[r2SCAN] Cu in Fm-3m, interstitial carbon atom paired with a substitutional chlorine atom on the copper site, supercell with 108 lattice sites: d(C–Cl) in the lowest-energy structure found = 3.38 Å